Simulation summary

Within DFT (r2SCAN), RuRhCuSi (F-43m, no. 216) is found to have an absorption of a small sphere in water (400 to 700 nm) of 18 μm²/μm³ and an absorption of a small sphere in water (700 to 1350 nm) of 6.5 μm²/μm³. Within r2SCAN+U+rVV10, MnIn3Br5 (I4/mcm) is found to have a distance to the next valence band of its spin of 0.00 eV. Within DFT (r2SCAN), HfBeSi (P63/mmc) is found to have a unscreened plasma energy of free electrons of 2.87 eV, a lowest plasmon of 19.11 eV, a sunlight absorbed by an opaque piece of 46 %, a daylight through a 10 nm film of 23 %, a width of hyperbolic range of 0.00 eV and a mean interband ε2 from 800 to 2500 nm of 35. MgPd4Ag (Cmmm) was studied in DFT (r2SCAN), where its electrons per atom (filled shells, Pd 4d) equals 9.5, its band centre from the Fermi level (filled shells, Pd 4d) equals -2.33 eV, its electrons per atom (filled shells, Ag 4d) equals 9.8 and its band centre from the Fermi level (filled shells, Ag 4d) equals -4.72 eV. KCuPdS5 (P21/m) was studied in DFT (r2SCAN), where its electron density of states mass equals 4.2 m_e, its effective density of conduction states at 300 K equals 2.2e+20 per cm³, its distance to the next conduction band equals 0.00 eV, its hole mass equals 1.4 m_e, its hole density of states mass equals 2.6 m_e and its effective density of valence states at 300 K equals 1e+20 per cm³. Within DFT (r2SCAN), Cu3PSe3S (Cm) is found to have an electron mass (along b) of 0.29 m_e, an electron mass (at 22° from the normal to the ab plane) of 0.52 m_e and an electron mass (at 22° from a) of 0.58 m_e. La4MgSi3O13 (P6_3, no. 173) was studied in DFT (r2SCAN), where its elastic constant (C11) equals 199 GPa, its elastic constant (C12) equals 86.5 GPa, its elastic constant (C13) equals 82.4 GPa, its elastic constant (C33) equals 238 GPa and its elastic constant (C44) equals 43.8 GPa. Within r2SCAN+rVV10, C7H9CuIN (C2/c, no. 15) is found to have a field gradient Vzz (N) of -6.86 ×10²¹ V/m², a field gradient's asymmetry (N) of 0.27, a quadrupole coupling size (N) of 3.39 MHz, a highest NQR line (N) of 2.77 MHz, a field gradient Vzz (Cu) of -5.94 ×10²¹ V/m² and a field gradient's asymmetry (Cu) of 0.30.